Simulation summary

| Crystal | Space group | System | Functional | Result |
|---|---|---|---|---|
| calcium copper gallium silicide Ca2Cu4GaSi3 | P4mm | (001) surface | RPBE | adsorption energy of H by RPBE -0.198 eV |
| tungsten manganese phosphide WMnP2 | P21/m | (10-1) surface, slab: large | RPBE | adsorption energy of H by RPBE -0.79 eV; adsorption energy of Cl by RPBE -1.57 eV; adsorption energy of H less that of Cl by RPBE 0.78 eV |